Calculated properties

Calculations on vacancy-mediated migration of Sn in VN (vanadium mononitride) (P-6m2) (on V's site, paired with a vacancy of V) with PBEsol on r2SCAN geometries (remark: the same calculation in r2SCAN missed its lab check; a structure wasn't relaxed in its final electronic state) yield a Q at fixed vacancy concentration of 2.17 eV. With rev-vdW-DF2//r2SCAN+rVV10, we obtain for the etch step (*Ge)GeCl3 + HCl(g) → *GeH + GeCl4(g) (HCl breaking the last Ge-Ge back bond; once the site has reacted with 2 Cl2) on (2×1)-reconstructed Si0.5Ge0.5(100) surface with each dimer atom terminated by one chlorine atom (at the Ge that starts bonded to Cl at 2.17, Cl at 2.17, Cl at 2.18 and Ge at 2.57 Å, whose 2.57 Å bond breaks, 1.22 nm² cell) (remark: not checked against measurements; includes the strain of a crowded layer; may include the relief of strain in an etched pit; one random arrangement of the alloy) a ΔE (separated reactants → separated products) of -1.22 eV, a reaction energy from separated reactants to adsorbed products of -1.53 eV and a desorption energy E_des of the volatile product of 0.31 eV. Calculations on an O atom (bonded to 3 In and 1 Zn; 3.36 Å from the defect) at an O vacancy holding one H (charge -1; as H on metal; the missing O was bonded to 3 In; nearest metals In at 1.9 Å, In at 2.0 Å, In at 3.4 Å, In at 3.5 Å and Zn at 3.5 Å) in a-In-Zn-O (cation ratio In:Zn = 5:1) with r²SCAN (remark: such values missed their lab check; a learned potential made the glass; it may ionize in a larger cell; metals trap two of the electrons, and in HSE06 such forms are almost never as stable as charge +1) yield a ¹⁷O quadrupole coupling C_Q (eQV_zz/h) of 2.37 MHz and a quadrupolar asymmetry parameter η_Q of 0.30. With ωB97M-V/C-PCM//B3LYP-D4, we obtain for the aqueous cleavage of the Si-As bond of SiF3-AsH2 (a cluster model of arsenic-doped silicon) by water (3 further explicit waters, in pure water, associative path) (remark: this method missed its lab check; the change with temperature is unreliable) a base-10 logarithm of the per-bond Eyring rate (s⁻¹) in neat water at 80 °C of 3.0 and a base-10 logarithm of the per-bond Eyring rate (s⁻¹) in neat water at 160 °C of 3.3. With optB88-vdW//rev-vdW-DF2, we obtain for Ni(iPr-amd)2* -> Ni(CH3CH(CH3)NC(CH3)NC(CH3)CH3)(iPr-amd)* + H* on NiAl(110) (Al/Ni termination) precovered with 7.3 CH3 per nm² (1.64 nm² cell, iPr-amd: N,N'-diisopropylacetamidinate) (remark: the same calculation in rev-vdW-DF2 missed its lab check on clean surfaces' barriers) a transition-state energy relative to the adsorbed reactant of 1.31 eV and a transition-state energy relative to the gas-phase reactant of -0.13 eV. With ωB97M-V/SMD//B3LYP-D4, we obtain for aqueous-phase scission of the tantalum–oxygen bond in TaO(OH)2-OTaO(OH)2 (a molecular model for Ta2O5) by the H2PO4⁻ ion (3 further explicit waters, etchant at 1 mol/L, a path on which the metal first binds the new group) (remark: this method missed its lab check; the change with temperature is unreliable; the metal has fewer neighbors than in many solids, so may react far more easily than its film; the metal may hold too few waters; ωB97M-V's barriers on metals are below measured ones; forms with a further bridge, which can be much lower, were left out) a Gibbs free energy barrier at 80 °C (largest rise from the reactants or any preceding minimum, including off-path minima) of 60.8 kJ mol⁻¹, a log10 k (Eyring, per bond, k in s⁻¹, 80 °C, 1 M etchant) of 3.9 and a Gibbs free energy barrier at 160 °C (largest rise from the reactants or any preceding minimum, including off-path minima) of 62.0 kJ mol⁻¹. Calculations on an O atom (bonded to 2 Ga and 1 Zn; 2.42 Å from the defect) at an O vacancy (charge +2; the missing O was bonded to 2 Ga and 1 Zn; nearest metals Ga at 2.1 Å, Ga at 2.4 Å, Ga at 2.8 Å, Ga at 3.0 Å and Zn at 3.2 Å) in amorphous In-Ga-Zn oxide (In:Ga:Zn = 1:4:1) with HSE06 on r2SCAN geometries (remark: such values missed their lab check; a learned potential made the glass) yield a ¹⁷O quadrupole coupling C_Q (eQV_zz/h) of 5.26 MHz. Calculations on an O atom (neighbours Zn at 2.00 Å (which has 5 O), Zn at 2.02 Å (5 O), Zn at 2.06 Å (4 O), Zn at 2.17 Å (5 O), In at 2.17 Å (6 O)) in amorphous In-Zn oxide (In:Zn = 1:5) (defect-free, quenched sample 3, 1 eV broadening, energy scale calibrated to ZnO's measured peak) with r2SCAN with half a core hole (remark: such values missed their lab check; a learned potential made the glass) yield an E_onset (O K-edge, σ = 0.25 Mb) of 531.85 eV, a spectral centroid E_c of the oxygen K-edge absorption in the range 528 to 548 eV of 539.18 eV, an O K-edge NEXAFS peak position (1st of 2) of 533.8 eV and an absorption peak position E_peak at the O K edge (peak 2 of 2) of 539.5 eV. Calculations on a surface O atom (bonded to 3 Hf, and to Hf of the adsorbate; 1.5 Å below the adsorbate-free surface's top heavy atom) beside reacted Hf(NMe2)4 (split into C6H19HfN3 (with H from the slab, on Hf and O) and C2H7N (with H from the slab, with no bond to the surface)) on hydroxylated (-111) surface of monoclinic HfO2 (2.3 terminal OH/nm², 2.3 bridging OH/nm², 2.3 H2O/nm²) (coverage 0.76 per nm²) with r2SCAN on r2SCAN+rVV10 geometries (remark: other products may be lower) yield an atoms-in-molecules (AIM) charge on O in the ground state of -1.37 e and an atoms-in-molecules (AIM) charge on O with the core vacancy present and its charge counted of -0.83 e. With r²SCAN, we obtain for the Be–Sc complex (Be_Ga–Sc_Ga) in wurtzite gallium(III) nitride (P63mc) (charge 0, Cs symmetry, local vibrational mode: the 5th highest of 5, in a phonon gap) (remark: its lab check passed, but had no case like this) an ω_harm of 449 cm^-1 and a harmonic LVM frequency for ¹⁵N instead of ¹⁴N at one nitrogen located 1.67 Å from the defect beryllium of 445 cm^-1. Calculations on a substitutional gallium impurity at the Σ5 (210)[001] symmetric tilt grain boundary in face-centered cubic aluminum (one Ga atom per 0.18 nm² of boundary, pulled along its normal at 0 K with the lateral lattice held, 32-site bicrystal 4.0 Å across at its narrowest with boundaries 15 Å apart, strain counted from the clean bicrystal's length) with r²SCAN (remark: not fully relaxed) yield a distance from the center of the largest void to the nearest nucleus at 18% strain of 3.5 Å and a largest lateral slip between neighbouring atoms at 18% strain of 2.8 Å. Calculations on the band of the umbrella of CH3 bonded to C (mixed with the wag of CH2 bonded to C and N; 8 modes per cell) at the reacting site after the step O-H* + Hf(NEt2)4 → O-Hf(NEt2)3* + HNEt2 on α-cristobalite SiO2(101) with 4.9 single silanols per nm² (1.6 nm² cell) with GGA-PBEsol (remark: such values missed their lab check in r2SCAN+rVV10; the product may have lower forms) yield an intensity-weighted average harmonic wavenumber of 1323 cm^-1.